Calculated properties

Crystal  Space group  Functional  Result
ZrHf₂N₂  R3̄m  r2SCAN  density 11.25 g/cm³; energy above competing phases 5 meV/atom; states at Fermi level 0.27 per eV per atom
NiMg₃Si₃  C2/m  r2SCAN  density 3.09 g/cm³; energy above competing phases 59 meV/atom; cohesive energy 3.62 eV/atom; states at Fermi level 0.29 per eV per atom